First-principles data

crystal & space group & functional & largest site-resolved magnetic moment [μ_B] & magnetisation μ0M [T] & magnetic energy difference ΔE = E_other − EFM (lowest-energy other order) [meV per magnetic atom] \\
\hline
rhombohedral ScCr3S6 & R-3 & r2SCAN+rVV10 & 2.66 & 0.00 & -6.5 \\